DFT results

| Compound | System | Theory | Remark | Result |
|---|---|---|---|---|
| gas-phase formation of Ta(OOH)F4 and HF from TaF5 and H2O2 by protonolysis | - | transition-state theory with Eckart tunneling on ωB97M-V//ωB97X-D3(BJ) | this method missed its lab check on rates | log10 of the reaction efficiency k/k_coll at 100 °C in the high-pressure limit -6.8; log10 of the reaction efficiency k/k_coll at 200 °C in the high-pressure limit -6.3; log10 of the reaction efficiency k/k_coll at 300 °C in the high-pressure limit -6.0; log10 of the reaction efficiency k/k_coll at 400 °C in the high-pressure limit -5.7 |
| bare W(110) | reaction HfCp2Cl2 → Hf(C5H5)2Cl* + Cl* (HfCp2Cl2 = dichlorobis(cyclopentadienyl)hafnium), 1.13 nm² cell, gas at 10 Pa | transition-state theory on rev-vdW-DF2//r2SCAN+rVV10 | this method missed its lab check on sticking probabilities; an upper limit; no saddle was found | log10 of the probability of reaction per gas-surface collision at 250 °C 0.0 |